Relaxed structures from a DFT study of Te on As's site next to interstitial H in GaAs (F-43m)

They can include metastable forms and reference structures, such as a clean host or a free molecule. Learned potentials proposed many of the starting structures, and made any amorphous part.

A periodic cell (As127Ga128HTe), relaxed in DD-r2SCAN (8.6% exact exchange):
257
Lattice="-11.3152 11.3152 11.3152 11.3152 -11.3152 11.3152 11.3152 11.3152 -11.3152" pbc="T T T"
As 12.726 9.899 -9.901
Ga 11.313 8.485 -8.487
As 9.9 9.901 -7.072
Ga 8.482 8.483 -5.668
As 9.915 7.068 -4.268
As 7.067 9.917 -4.267
Ga 8.547 5.57 -2.916
Ga 5.569 8.548 -2.916
Ga 16.971 2.83 -2.827
Ga 14.144 5.658 -2.828
Ga 11.333 8.477 -2.844
Ga 8.475 11.334 -2.844
Ga 5.657 14.145 -2.828
Ga 2.829 16.972 -2.827
As 9.952 9.953 -1.494
As 18.385 1.415 -1.414
As 4.213 4.214 -1.427
As 9.915 4.218 -1.418
As 15.557 4.243 -1.413
As 12.737 7.075 -1.411
As 4.217 9.917 -1.417
As 7.074 12.738 -1.411
As 4.242 15.559 -1.413
As 1.414 18.387 -1.414
Te 7.149 7.15 -1.336
Ga 5.653 -0.005 0.003
Ga 11.313 -0.001 0
Ga 16.973 -0.001 -0.001
Ga 2.808 2.81 0.005
Ga 8.482 2.818 -0.003
Ga 14.15 2.825 0.003
Ga 19.799 2.828 0.001
Ga 11.333 5.642 -0.009
Ga 2.817 8.483 -0.003
Ga 5.641 11.334 -0.009
Ga 2.823 14.151 0.003
Ga 2.827 19.8 0.001
Ga 5.569 5.57 0.062
Ga 9.012 9.013 0.527
As 7.072 -1.416 1.415
As 12.726 -1.415 1.413
As 18.387 -1.415 1.414
As 4.237 1.408 1.417
As 9.9 1.414 1.416
As 15.562 1.411 1.415
As 21.213 1.412 1.414
As 1.406 4.238 1.417
As 7.067 4.218 1.431
As 12.739 4.235 1.417
As -1.417 7.073 1.415
As 4.217 7.068 1.431
As 15.56 7.068 1.417
As 1.413 9.901 1.416
As 4.234 12.741 1.417
As 1.41 15.563 1.415
As 7.066 15.561 1.417
As 9.952 6.992 1.467
H 9.937 9.938 1.453
As 6.99 9.953 1.467
Ga 5.658 -2.83 2.828
Ga 16.969 -2.826 2.824
Ga 2.823 -0.005 2.832
Ga 8.484 -0.001 2.829
Ga 14.139 0.002 2.825
Ga 19.799 -0.001 2.829
Ga -0.006 2.825 2.831
Ga 5.648 2.811 2.843
Ga 11.314 2.831 2.829
Ga 16.973 2.831 2.826
Ga 2.81 5.649 2.843
Ga 8.475 5.642 2.849
Ga 14.145 5.659 2.838
Ga -0.002 8.485 2.829
Ga 5.641 8.476 2.849
Ga 11.333 8.477 2.848
Ga 2.83 11.315 2.829
Ga 8.476 11.334 2.848
Ga 0.001 14.14 2.825
Ga 5.658 14.146 2.838
Ga 2.83 16.974 2.826
As 7.07 -4.243 4.244
As 4.247 -1.414 4.24
As 9.898 -1.415 4.241
As 15.552 -1.413 4.237
As 1.412 1.414 4.245
As 12.728 1.415 4.243
As 18.389 1.421 4.238
As -1.416 4.248 4.24
As 4.241 4.242 4.247
As 15.561 4.241 4.244
As -4.244 7.071 4.244
As -1.416 9.899 4.241
As 1.414 12.729 4.243
As -1.414 15.553 4.237
As 4.24 15.562 4.244
As 1.42 18.39 4.238
As 7.074 1.408 4.25
As 9.901 4.235 4.255
As 1.407 7.075 4.25
As 7.074 7.075 4.252
As 12.755 7.071 4.271
As 4.234 9.902 4.255
As 9.9 9.901 4.261
As 7.069 12.757 4.271
Ga 14.123 -2.824 5.639
Ga 16.963 0.013 5.64
Ga -2.825 14.125 5.639
Ga 0.012 16.965 5.64
Ga 5.656 -5.656 5.66
Ga 11.309 -5.656 5.658
Ga 2.835 -2.827 5.654
Ga 8.484 -2.829 5.657
Ga -0.001 0 5.66
Ga 5.658 -0.003 5.661
Ga 11.309 0.002 5.654
Ga -2.828 2.836 5.654
Ga 2.827 2.828 5.661
Ga 8.487 2.825 5.666
Ga 14.142 2.831 5.657
Ga -5.657 5.657 5.66
Ga -0.004 5.659 5.661
Ga 5.657 5.658 5.66
Ga 11.323 5.659 5.661
Ga -2.83 8.485 5.657
Ga 2.823 8.489 5.666
Ga 8.493 8.494 5.67
Ga -5.657 11.311 5.658
Ga 0.001 11.31 5.654
Ga 5.658 11.324 5.661
Ga 11.311 11.313 5.665
Ga 2.83 14.143 5.657
As 15.528 -4.256 7.043
As -4.258 15.529 7.044
As 7.068 -7.06 7.085
As 4.242 -4.242 7.073
As 9.897 -4.242 7.073
As 1.424 -1.413 7.065
As 7.072 -1.416 7.073
As 12.722 -1.413 7.068
As -1.414 1.425 7.065
As 4.246 1.415 7.07
As 9.9 1.411 7.077
As 15.556 1.417 7.071
As -4.243 4.243 7.073
As 1.413 4.247 7.07
As 7.072 4.243 7.073
As 12.729 4.241 7.076
As -7.061 7.07 7.084
As -1.418 7.073 7.073
As 4.242 7.073 7.073
As 9.902 7.068 7.075
As -4.243 9.899 7.073
As 1.41 9.901 7.077
As 7.066 9.903 7.075
As -1.414 12.723 7.068
As 4.24 12.73 7.076
As 1.416 15.557 7.071
Ga 11.309 -8.487 8.489
Ga 8.483 -5.65 8.494
Ga 14.126 -5.659 8.485
Ga 5.657 -2.828 8.487
Ga 11.308 -2.826 8.484
Ga 2.83 0.009 8.488
Ga 8.484 -0.001 8.489
Ga 14.125 0.013 8.479
Ga 0.007 2.831 8.488
Ga 5.658 2.83 8.486
Ga 11.311 2.831 8.488
Ga -2.829 5.658 8.487
Ga 2.829 5.659 8.486
Ga 8.486 5.658 8.487
Ga -5.651 8.484 8.494
Ga -0.003 8.485 8.489
Ga 5.656 8.488 8.487
Ga 11.316 8.485 8.486
Ga -8.488 11.311 8.489
Ga -2.827 11.31 8.484
Ga 2.83 11.312 8.488
Ga 8.484 11.317 8.486
Ga -5.661 14.127 8.485
Ga 0.012 14.126 8.479
As 9.897 -7.071 9.903
As 7.069 -4.239 9.905
As 12.72 -4.244 9.9
As 4.245 -1.412 9.897
As 9.898 -1.415 9.903
As 1.44 1.441 9.9
As 7.071 1.415 9.901
As 12.722 1.421 9.904
As -1.413 4.246 9.897
As 9.898 4.244 9.903
As 4.254 4.255 9.899
As -4.241 7.07 9.905
As 1.413 7.072 9.901
As 7.075 7.076 9.899
As -7.072 9.899 9.903
As -1.416 9.9 9.903
As 4.243 9.899 9.903
As 9.898 9.899 9.899
As -4.246 12.721 9.9
As 1.42 12.724 9.904
Ga 5.657 -5.658 11.317
Ga 11.308 -5.661 11.318
Ga 2.84 -2.821 11.323
Ga 8.483 -2.828 11.317
Ga 0.018 0.019 11.307
Ga 5.655 0.002 11.315
Ga 11.313 -0.001 11.315
Ga -2.822 2.841 11.323
Ga 2.844 2.845 11.312
Ga 8.485 2.828 11.314
Ga -5.659 5.658 11.317
Ga 0 5.657 11.315
Ga 5.664 5.665 11.314
Ga 11.313 5.659 11.314
Ga -2.829 8.485 11.317
Ga 2.826 8.487 11.315
Ga 8.486 8.488 11.314
Ga 11.308 11.309 11.316
As 7.072 -7.071 12.728
As 1.431 -1.414 12.731
As 7.068 -1.416 12.728
As -1.415 1.432 12.731
As 4.245 1.419 12.729
As 9.899 1.412 12.728
As 1.417 4.246 12.729
As 7.072 4.244 12.728
As -7.072 7.073 12.728
As -1.417 7.069 12.728
As 4.243 7.073 12.728
As 9.899 7.073 12.729
Ga 8.484 -5.656 14.143
Ga 5.655 -2.83 14.146
Ga 2.835 -0.003 14.142
Ga 8.485 -0.006 14.138
Ga -0.004 2.836 14.142
Ga 5.658 2.828 14.14
Ga -2.831 5.657 14.146
Ga 2.827 5.659 14.14
Ga 8.488 5.655 14.139
Ga -0.007 8.486 14.138
As 7.069 1.405 15.549
As 1.404 7.07 15.549
As 4.245 -1.416 15.563
As 1.409 1.41 15.554
As -1.417 4.246 15.563
As 4.238 4.239 15.554
As 7.07 7.071 15.55
Ga 2.844 -2.833 16.99
Ga -2.834 2.845 16.99
Ga 2.821 2.823 16.967
Ga 5.655 5.656 16.956
As 1.418 -1.416 18.391
As -1.417 1.419 18.391
As 4.238 1.409 18.383
As 1.408 4.239 18.383
As 1.404 1.405 21.215

A periodic cell (As127Ga128HTe, charge +2), relaxed in r2SCAN:
257
Lattice="-11.3358 11.3358 11.3358 11.3358 -11.3358 11.3358 11.3358 11.3358 -11.3358" pbc="T T T"
Ga 11.333 11.33 -11.315
Ga 11.332 8.499 -8.496
Ga 8.5 11.332 -8.498
As 7.095 7.096 -7.087
As 12.751 7.086 -7.084
As 9.921 9.921 -7.084
As 7.086 12.751 -7.086
Ga 5.695 5.694 -5.656
Ga 11.337 5.67 -5.667
Ga 16.982 5.685 -5.675
Ga 8.508 8.508 -5.665
Ga 5.669 11.337 -5.669
Ga 5.696 16.973 -5.677
As 9.921 7.087 -4.252
As 7.086 9.921 -4.253
As 7.096 4.257 -4.247
As 18.388 4.279 -4.239
As 4.258 7.095 -4.248
Ga 11.339 2.835 -2.832
Ga 16.99 2.83 -2.831
Ga 5.706 2.853 -2.801
Ga 2.853 5.706 -2.8
Ga 8.511 5.675 -2.829
Ga 14.17 5.659 -2.844
Ga 5.675 8.511 -2.83
Ga 11.339 8.501 -2.841
Ga 8.5 11.338 -2.842
Ga 5.66 14.169 -2.845
Ga 2.835 16.982 -2.829
As 1.418 1.418 -1.395
As 7.103 1.417 -1.402
As 12.752 1.417 -1.416
As 18.402 1.421 -1.4
As 4.258 4.258 -1.408
As 9.922 4.251 -1.416
As 15.583 4.25 -1.416
As 1.414 7.1 -1.403
As 7.087 7.086 -1.416
As 12.749 7.071 -1.432
As 4.242 9.919 -1.424
As 9.916 9.916 -1.425
As 7.071 12.749 -1.433
As 4.253 15.579 -1.414
As 1.429 18.385 -1.381
Ga 5.696 0.009 0.031
Ga 11.336 0.003 0.001
Ga 16.99 -0.005 0.012
Ga 2.846 2.847 0.017
Ga 8.514 2.839 0.011
Ga 14.169 2.83 -0.001
Ga 19.839 2.828 0.007
Ga 0.005 5.671 0.007
Ga 5.676 5.675 0.01
Ga 11.341 5.661 -0.003
Ga 2.834 8.512 0.009
Ga 8.504 8.502 -0.005
Ga 14.188 8.468 -0.038
Ga 0.001 11.336 -0.001
Ga 5.646 11.343 -0.017
Ga 2.827 14.167 -0.001
Ga 8.469 14.186 -0.036
Ga -0.008 16.979 0.025
Ga 2.835 19.833 0.022
As 1.418 -1.419 1.426
As 7.099 -1.417 1.432
As 12.752 -1.413 1.417
As 18.417 -1.417 1.421
As -1.418 1.416 1.423
As 4.255 1.419 1.424
As 9.924 1.417 1.422
As 15.581 1.417 1.421
As 12.753 4.246 1.416
As 1.417 4.252 1.422
As 7.088 4.251 1.421
As -1.414 7.084 1.417
As 4.247 7.084 1.418
As 9.916 7.079 1.415
As 1.414 9.923 1.42
As 7.053 9.907 1.389
As 12.745 9.888 1.364
As 9.881 12.745 1.373
As -1.414 12.752 1.416
As 4.242 12.752 1.414
As 1.418 15.575 1.429
As 7.076 15.592 1.412
As -1.418 18.418 1.421
Ga 5.66 -2.822 2.835
Ga 11.331 -2.821 2.829
Ga 17.002 -2.832 2.839
Ga 2.835 0.004 2.839
Ga 8.51 0.005 2.843
Ga 14.168 0 2.837
Ga 0.004 2.832 2.837
Ga 5.671 2.837 2.84
Ga 11.34 2.831 2.836
Ga 17.007 2.828 2.831
Ga -2.821 5.657 2.829
Ga 2.834 5.669 2.838
Ga 8.503 5.661 2.84
Ga 14.182 5.651 2.821
Ga 0.003 8.5 2.833
Ga 5.654 8.499 2.838
Ga 11.371 8.47 2.806
Ga -2.821 11.329 2.828
Ga 2.827 11.338 2.834
Ga 8.425 11.355 2.783
Ga -0.001 14.163 2.841
Ga 5.645 14.183 2.821
Ga -2.833 17.002 2.839
Ga 2.827 17.005 2.837
As 15.591 4.244 4.249
As 7.067 7.068 4.247
As 9.816 9.84 4.166
As 4.241 9.917 4.25
As 7.055 12.759 4.245
As 7.071 -4.235 4.255
As 12.754 -4.232 4.25
As 4.247 -1.412 4.253
As 9.922 -1.414 4.255
As 15.587 -1.414 4.251
As 1.417 1.416 4.252
As 7.086 1.418 4.253
As 12.753 1.416 4.252
As -1.412 4.246 4.251
As 4.246 4.247 4.251
As 9.918 4.245 4.252
As -4.233 7.07 4.251
As 1.416 7.084 4.251
As 12.754 7.063 4.25
As -1.412 9.917 4.25
As -4.231 12.753 4.251
As 1.415 12.751 4.253
As -1.414 15.588 4.252
As 4.242 15.59 4.252
Ga 10.848 11.523 5.481
Ga 14.254 8.403 5.629
Ga 8.425 14.221 5.649
Ga 11.334 -5.632 5.659
Ga 2.83 -2.83 5.665
Ga 8.5 -2.826 5.666
Ga 14.176 -2.822 5.674
Ga 0.002 -0.001 5.666
Ga 5.669 0.001 5.667
Ga 11.338 0.002 5.669
Ga -2.826 2.825 5.663
Ga 2.832 2.831 5.668
Ga 8.5 2.83 5.672
Ga 14.171 2.829 5.664
Ga 11.333 5.647 5.674
Ga 0.001 5.668 5.665
Ga 5.654 5.656 5.674
Ga -2.824 8.498 5.663
Ga 2.827 8.499 5.67
Ga 8.444 8.466 5.699
Ga -5.629 11.337 5.666
Ga 0.001 11.336 5.668
Ga 5.641 11.336 5.668
Ga -2.821 14.176 5.675
Ga 2.827 14.17 5.666
As 12.745 -7.031 7.116
As 4.242 -4.244 7.085
As 9.916 -4.243 7.088
As 1.416 -1.417 7.082
As 7.086 -1.414 7.083
As 12.752 -1.414 7.085
As -1.414 1.413 7.082
As 4.252 1.417 7.082
As 9.921 1.417 7.083
As 15.583 1.415 7.08
As -4.237 4.236 7.085
As 7.081 4.247 7.085
As 12.754 4.243 7.087
As 1.417 4.251 7.081
As -7.041 7.041 7.102
As -1.414 7.085 7.082
As 4.244 7.081 7.085
As 9.91 7.07 7.082
As -4.238 9.915 7.089
As 1.416 9.922 7.082
As 7.055 9.916 7.088
As -7.037 12.745 7.116
As -1.412 12.754 7.087
As 4.241 12.754 7.087
As 1.414 15.584 7.081
As 9.816 12.838 7.164
Ga 11.371 -8.474 8.534
Ga 8.504 -5.663 8.502
Ga 5.675 -2.838 8.493
Ga 11.339 -2.827 8.503
Ga 2.84 -0.006 8.49
Ga 8.508 -0.003 8.495
Ga 14.166 0.004 8.498
Ga -0.005 2.839 8.489
Ga 5.666 2.829 8.5
Ga 11.332 2.828 8.505
Ga -2.833 5.67 8.493
Ga 2.828 5.665 8.499
Ga 8.488 5.655 8.512
Ga -5.646 8.497 8.507
Ga -0.003 8.511 8.493
Ga 5.647 8.489 8.515
Ga -2.824 11.341 8.505
Ga 2.827 11.334 8.505
Ga 8.444 11.305 8.538
Ga 11.281 8.416 8.588
Ga -8.418 11.375 8.601
As 9.916 -7.082 9.925
As 7.087 -4.251 9.918
As 4.258 -1.42 9.909
As 9.921 -1.416 9.917
As 1.418 1.418 9.9
As 7.095 1.419 9.908
As 12.751 1.416 9.918
As 9.917 4.247 9.921
As -1.418 4.255 9.909
As 4.251 4.251 9.917
As -4.242 7.081 9.923
As 1.419 7.1 9.904
As 7.079 7.081 9.923
As -1.414 9.922 9.919
As 4.244 9.919 9.923
As 9.91 9.922 9.934
As -7.041 9.902 9.963
Ga 5.676 -5.678 11.328
Ga 8.512 -2.839 11.329
Ga -0.002 0.009 11.3
Ga 5.695 -0.012 11.31
Ga 2.829 2.828 11.312
Ga 8.503 2.829 11.337
Ga -5.675 5.673 11.331
Ga -0.013 5.702 11.302
Ga 5.663 5.663 11.341
Ga -2.833 8.511 11.334
Ga 2.828 8.504 11.339
Ga 8.488 8.492 11.349
As 4.258 -4.259 12.746
As 7.096 -1.42 12.747
As 4.283 1.429 12.724
As 1.431 4.296 12.708
As -1.418 7.095 12.749
As 7.088 -7.088 12.753
As 7.087 4.251 12.753
As -7.083 7.082 12.761
As 4.251 7.087 12.753
Ga 2.978 -0.159 14.016
Ga -0.154 3.001 14.003
Ga 5.706 -2.867 14.151
Ga 5.693 2.827 14.177
Ga -2.867 5.705 14.153
Ga 2.829 5.692 14.176
Te 1.433 1.454 15.549
As 4.299 -1.448 15.595
As -1.455 4.295 15.595
As 4.283 4.28 15.575
Ga 2.978 2.988 17.163
H 0.796 -0.735 17.738
As 1.646 -1.646 18.65

A periodic cell (As127Ga128HTe), relaxed in r2SCAN:
257
Lattice="-11.3358 11.3358 11.3358 11.3358 -11.3358 11.3358 11.3358 11.3358 -11.3358" pbc="T T T"
As 12.749 9.917 -9.919
Ga 11.334 8.501 -8.502
As 12.758 7.088 -7.09
As 9.918 9.92 -7.085
Ga 8.497 8.499 -5.678
As 12.754 4.25 -4.252
As 9.934 7.081 -4.276
As 7.08 9.935 -4.276
Ga 8.562 5.58 -2.921
Ga 5.579 8.564 -2.921
Ga 17.002 2.835 -2.832
Ga 14.17 5.669 -2.833
Ga 11.354 8.492 -2.85
Ga 8.491 11.355 -2.85
Ga 5.667 14.171 -2.833
Ga 2.834 17.003 -2.832
As 9.97 9.971 -1.497
As 12.758 1.411 -1.413
As 18.419 1.417 -1.416
As 4.221 4.222 -1.43
As 9.934 4.226 -1.42
As 15.586 4.251 -1.415
As 12.76 7.088 -1.413
As 4.225 9.935 -1.42
As 7.087 12.761 -1.413
As 4.25 15.587 -1.415
As 1.416 18.42 -1.416
Te 7.165 7.166 -1.336
Ga 5.664 -0.006 0.003
Ga 11.334 -0.001 -0.001
Ga 17.004 -0.001 -0.001
Ga 2.814 2.815 0.005
Ga 8.497 2.823 -0.003
Ga 14.176 2.83 0.003
Ga 19.835 2.833 0.001
Ga 11.354 5.652 -0.009
Ga 2.822 8.499 -0.003
Ga 5.65 11.355 -0.009
Ga 2.829 14.177 0.003
Ga 2.832 19.837 0.001
Ga 5.579 5.58 0.062
Ga 9.027 9.029 0.527
As 7.085 -1.418 1.417
As 12.749 -1.417 1.416
As 18.421 -1.417 1.416
As 4.245 1.41 1.419
As 9.918 1.416 1.418
As 15.59 1.414 1.418
As 21.252 1.415 1.417
As 1.409 4.246 1.419
As 7.08 4.226 1.434
As 12.763 4.243 1.419
As -1.419 7.086 1.417
As 4.225 7.081 1.434
As 15.588 7.081 1.42
As 1.415 9.92 1.418
As 4.242 12.764 1.419
As 1.412 15.591 1.418
As 7.079 15.59 1.42
As -1.419 18.422 1.416
As 9.97 7.004 1.47
As 7.003 9.971 1.47
H 9.954 9.955 1.454
Ga 5.669 -2.835 2.833
Ga 17 -2.831 2.829
Ga 2.829 -0.005 2.837
Ga 8.5 -0.001 2.834
Ga 14.164 0.002 2.83
Ga 19.835 -0.001 2.834
Ga -0.006 2.83 2.837
Ga 5.658 2.816 2.848
Ga 11.335 2.836 2.835
Ga 17.004 2.836 2.831
Ga 2.815 5.66 2.848
Ga 14.171 5.669 2.843
Ga -0.002 8.501 2.834
Ga 2.835 11.336 2.835
Ga 0.001 14.166 2.83
Ga 5.668 14.172 2.843
Ga 2.835 17.005 2.831
Ga 8.491 5.652 2.854
Ga 5.65 8.492 2.854
Ga 11.354 8.493 2.853
Ga 8.492 11.355 2.854
As 4.254 -1.417 4.248
As 9.916 -1.417 4.249
As 15.58 -1.415 4.245
As 18.423 1.424 4.246
As -1.418 4.256 4.248
As -1.419 9.917 4.249
As -1.416 15.582 4.245
As 7.083 -4.251 4.252
As 1.415 1.416 4.252
As 7.087 1.411 4.258
As 12.751 1.418 4.251
As 4.248 4.25 4.254
As 9.919 4.243 4.263
As 15.59 4.248 4.252
As -4.252 7.084 4.252
As 1.41 7.088 4.258
As 7.087 7.088 4.26
As 12.779 7.084 4.278
As 4.242 9.921 4.263
As 9.918 9.919 4.269
As 1.417 12.752 4.251
As 7.082 12.78 4.279
As 4.247 15.591 4.252
Ga 14.149 -2.829 5.649
Ga -2.831 14.151 5.649
Ga 5.666 -5.666 5.67
Ga 11.33 -5.666 5.668
Ga 2.84 -2.832 5.664
Ga 8.499 -2.834 5.667
Ga -0.001 0 5.67
Ga 5.668 -0.003 5.671
Ga 11.33 0.002 5.664
Ga 16.994 0.013 5.65
Ga -2.833 2.842 5.664
Ga 2.832 2.833 5.671
Ga 8.503 2.83 5.676
Ga 14.168 2.837 5.668
Ga -5.667 5.667 5.67
Ga -0.004 5.669 5.671
Ga 5.667 5.669 5.67
Ga 11.343 5.669 5.671
Ga -2.835 8.501 5.667
Ga 2.829 8.504 5.676
Ga 8.509 8.51 5.681
Ga -5.667 11.331 5.668
Ga 0.001 11.331 5.664
Ga 5.668 11.345 5.671
Ga 11.332 11.333 5.676
Ga 2.836 14.169 5.668
Ga 0.012 16.995 5.65
As 7.081 -7.073 7.098
As 15.556 -4.264 7.056
As 4.25 -4.25 7.086
As 9.915 -4.25 7.086
As 1.427 -1.415 7.077
As 7.085 -1.419 7.086
As 12.745 -1.415 7.08
As -1.416 1.428 7.077
As 4.254 1.417 7.083
As 9.918 1.414 7.09
As 15.584 1.42 7.084
As 12.752 4.248 7.089
As -4.251 4.251 7.086
As 1.416 4.255 7.083
As 7.085 4.251 7.086
As -7.074 7.082 7.098
As -1.42 7.086 7.086
As 4.25 7.086 7.086
As 9.92 7.081 7.088
As -4.251 9.917 7.086
As 1.412 9.919 7.09
As 7.079 9.921 7.088
As -1.416 12.746 7.08
As 4.247 12.753 7.089
As -4.265 15.558 7.056
Ga 11.33 -8.502 8.504
Ga 8.499 -5.661 8.51
Ga 14.152 -5.67 8.501
Ga 5.667 -2.833 8.502
Ga 11.329 -2.831 8.499
Ga 2.835 0.009 8.504
Ga 8.499 -0.001 8.504
Ga 14.151 0.013 8.494
Ga 0.008 2.837 8.504
Ga 5.668 2.836 8.502
Ga 11.332 2.836 8.504
Ga -2.834 5.668 8.502
Ga 2.834 5.67 8.502
Ga 8.502 5.668 8.503
Ga -5.662 8.5 8.51
Ga -0.003 8.501 8.504
Ga 5.667 8.503 8.503
Ga 11.336 8.501 8.501
Ga -8.503 11.331 8.504
Ga -2.832 11.33 8.5
Ga 2.835 11.333 8.504
Ga 8.5 11.338 8.501
Ga -5.671 14.153 8.501
Ga 0.012 14.152 8.494
As 9.915 -7.084 9.921
As 12.743 -4.252 9.918
As 7.082 -4.247 9.923
As 4.253 -1.415 9.915
As 9.916 -1.417 9.921
As 1.443 1.444 9.918
As 7.084 1.417 9.919
As 12.746 1.424 9.922
As -1.416 4.254 9.915
As 4.262 4.263 9.917
As 9.916 4.252 9.921
As -4.248 7.083 9.923
As 1.416 7.085 9.919
As 7.088 7.089 9.918
As -7.085 9.917 9.921
As -1.419 9.918 9.921
As 4.251 9.917 9.921
As 9.916 9.917 9.917
As -4.253 12.744 9.918
Ga 5.667 -5.668 11.337
Ga 11.329 -5.671 11.339
Ga 2.845 -2.826 11.344
Ga 8.499 -2.833 11.338
Ga 0.018 0.019 11.327
Ga 5.666 0.002 11.335
Ga 11.334 -0.001 11.335
Ga -2.827 2.846 11.344
Ga 8.501 2.833 11.335
Ga 2.85 2.851 11.332
Ga -5.669 5.668 11.338
Ga 0 5.667 11.335
Ga 5.674 5.675 11.334
Ga 11.333 5.67 11.335
Ga -2.834 8.5 11.338
Ga 2.832 8.502 11.335
Ga 8.502 8.503 11.335
Ga 11.329 11.33 11.336
As 7.085 -7.084 12.751
As 1.433 -1.416 12.754
As 7.081 -1.419 12.752
As -1.418 1.434 12.754
As 4.253 1.421 12.752
As 9.917 1.415 12.752
As 1.42 4.254 12.752
As 7.085 4.252 12.751
As -7.085 7.086 12.752
As -1.42 7.082 12.752
As 4.25 7.086 12.751
Ga 8.5 -5.666 14.169
Ga 5.666 -2.835 14.172
Ga 2.84 -0.003 14.168
Ga 8.501 -0.006 14.164
Ga -0.004 2.841 14.168
Ga 5.668 2.833 14.166
Ga -2.836 5.667 14.172
Ga 2.832 5.67 14.166
Ga 8.504 5.665 14.165
Ga -0.007 8.502 14.164
As 4.253 -1.418 15.592
As 1.411 1.412 15.583
As 7.082 1.408 15.578
As 4.245 4.247 15.582
As -1.42 4.254 15.592
As 1.406 7.083 15.578
As 7.083 7.084 15.579
Ga 2.85 -2.838 17.021
Ga 2.826 2.828 16.998
Ga -2.839 2.851 17.021
Ga 5.665 5.666 16.987
As 1.42 -1.418 18.424
As -1.42 1.421 18.424
As 4.245 1.412 18.417
As 1.411 4.247 18.417
As 1.406 1.408 21.253
